crystal	case	theory	remark	mean effective coordination number of Al	mean number of cations bound to F
freestanding HfO₂ membrane with (001) faces and 6 cation layers, derived from the polar oIII polymorph (Pca2_1)	polar axis c, 1×2 cell, 2 OH⁻ on the positive face and 2 H⁺ on the negative face, co-doped with 1 Al for Hf and 1 F for O per 52 Å² cell, dopants in the middle layers	r2SCAN+rVV10	not checked against measurements	4.8	2